According to TASK, Zn_Hf near the a-HfO2/a-InGaZnO4 interface (a-HfO2 side, 2.6 Å from interface 2, site with 6 O nearest neighbors) (remark: one site in one model; the glass itself may hold the carrier; includes a wider rearrangement of the stack; involves a charge at which the stack's own anions bond to each other; not converged with the cell's size; the same calculation in HSE06 missed its lab check) has an E_t − E_v (+1/-2), a-InGaZnO4 of 0.81 eV.